Simulation summary

| crystal | space group | case | method | remark | result |
|---|---|---|---|---|---|
| Ba2FLiO2 | R-3m | - | DD-r2SCANH | - | computed smallest direct gap 6.574 eV |
| CoNiPtSi3 | Pmm2 | (100) plane strained biaxially by +0.5% | DFT-r2SCAN | - | lattice constant a 3.693 Å; lattice constant b 3.815 Å; lattice constant c 5.757 Å; density 8.127 g/cm³; mean distance to the nearest neighbour 2.321 Å; shortest distance from Ni to its first shell of neighbours 2.273 Å |
| Mo5V3 | Cmmm | - | DFT-PBEsol | - | energy of formation -0.12 eV/atom |
| Na4BaAs2 | R-3m | +2% biaxial strain in the (10-10) plane | HLE16 | - | hole mass (harmonic mean over directions) 0.517 m_e |
| Li2Ta2Se3S | P3m1 | - | DFT-HSE06 | - | computed smallest direct gap 1.678 eV |
| Co2Ni3Pd2 | Cm | strained +3% in shear between [010] and [100] | MACE-MPA-0 (machine-learned potential) | - | energy relative to the unstrained cell 4.127 meV/atom; shear stress 3.556 GPa |
| Cu2ScZn | Pm-3m | - | PET-OMAD-S (machine-learned potential) | - | volume 14.4 Å³/atom |
| SrMg4Ag5 | P4/mmm | - | DFT-PBEsol | - | shear modulus (Hill average) 23.40 GPa; Young's modulus (Hill average) 62.01 GPa; elastic constant C11 69.00 GPa; elastic constant C12 50.32 GPa; elastic constant C13 51.09 GPa; elastic constant C33 95.73 GPa |
| InGaS3 | P63/mmc | - | MACE-MPA-0 (machine-learned potential) | - | volume 21.5 Å³/atom |
| AlGaIn2P4 | R3m | (0001) plane strained biaxially by +1.6% | GFN1-xTB (tight binding) | - | volume 24.5 Å³/atom |
| Bi2KLaLi2 | P-3m1 | - | DFT-r2SCAN | without LO-TO splitting | top optical phonon 343 cm-1 |
| Li3Pd8Pt | R-3m | - | DFT-r2SCAN | - | energy of formation -0.13 eV/atom |
| cubic potassium hexachlorostannate | - | under uniaxial strain of -2.25% in the [110] direction, other dimensions fixed | DFT-PBEsol | - | energy relative to the unstrained cell 1.958 meV/atom; uniaxial stress, positive in tension -0.723 GPa |
| AsI6MgNa | P312 | - | DD-r2SCANH | - | computed band gap 3.39 eV |
| TaMnNiRh | I-4m2 | on the lattice of TaMnIrRh | DFT (LDA) | - | net moment 0.00 μB/atom |
| hexagonal Laves phase Mn2Co3Ge | P63/mmc | -0.5% biaxial strain in the (11-20) plane | DFT-r2SCAN | - | density of states within about 0.4 eV of the Fermi level 0.583 states/eV per atom; spin polarisation near the Fermi level -45.71 %; largest spin moment on one atom 3.888 μB; energy relative to the unstrained cell 0.626 meV/atom; mean in-plane stress, positive in tension -1.440 GPa |